Computed values

1. VTe2 (P-3m1): HSE03 largest spin moment on one atom 1.938 μB
2. orthorhombic strontium hafnium oxide (Pnma), Ca_{Hf} defect, 1/8 substitution: r2SCAN lattice constant a 5.836 Å, lattice constant b 8.226 Å, lattice constant c 5.792 Å, mean distance from the doped site to its 6 nearest neighbours 2.235 Å, change in volume per atom 1.824 %
3. rhombohedral Sc2AuAl3 intermetallic (R-3m), Al_{Sc}⁰ defect, 24-atom host supercell, chemical potentials taken from the elemental phases: r²SCAN+SOC (remark: doubtful: it includes the strain energy of another functional's geometry) formation energy 1.85 eV
4. Zr3RuFe2 (P4/mmm), (101) surface, 9.0 Å film: HSE06 (remark: doubtful: it includes the strain energy of another functional's geometry) surface energy 2.32 J/m2